Simulation summary

- LiCa3Te4 (Pm-3m, cubic), wavelength: 633, thickness: 10: r²SCAN+rVV10, from the optical spectrum intraband plasma energy ħω_p 1.94 eV